First-principles data

| formula | symmetry | functional | result | measured |
|---|---|---|---|---|
| tetragonal InAu2Pd5 | No. 139 | r²SCAN | unscreened Drude plasma energy 4.27 eV; minimum unscreened plasma energy over polarizations 3.59 eV; −ε1/ε2 at 633 nm 0.49; solar-weighted absorptance of an optically thick sample 33 %; visible light transmittance of a 10 nm film 26 %; hyperbolic bandwidth 0.00 eV | - |
| tetragonal InNb3Ti4 | No. 123 | r²SCAN | formation energy -0.06 eV/atom | - |
| tetragonal Ru4CrV5 | No. 123 | r²SCAN | calculated bandgap 0.00 eV | - |
| triclinic Ag2AsSe5 | No. 1 | r2SCAN+rVV10 | stiffness coefficient c44 9.9 GPa; stiffness coefficient c55 6.4 GPa; stiffness coefficient c66 8.9 GPa; stiffness coefficient c14 2.3 GPa; stiffness coefficient c15 0.8 GPa; stiffness coefficient c16 5.5 GPa | - |
| tetragonal BiTb2O2 | No. 139 | r²SCAN | Bader volume averaged over Tb sites 16.0 Å³; Bader volume averaged over Bi sites 44.0 Å³; Bader volume averaged over O sites 12.9 Å³ | - |
| monoclinic Au5Cu | No. 12 | r²SCAN | mean imaginary part of the interband dielectric function from 800 to 2500 nm 7.4 | - |
| rhombohedral GaF3 | No. 167 | GW (G0W0@r2SCAN) | calculated bandgap 10.19 eV | band gap = 9.8 eV |
| orthorhombic AlZr2Si | No. 59 | r²SCAN | 4d-projected electron count per Zr site in the occupied bands 3.2; normalized first moment of the occupied Zr 4d projected density of states about EF -1.72 eV; 3p-projected electron count per Al site in the occupied bands 2.3; normalized first moment of the occupied Al 3p projected density of states about EF -2.63 eV; 3p-projected electron count per Si site in the occupied bands 3.0; normalized first moment of the occupied Si 3p projected density of states about EF -3.10 eV | - |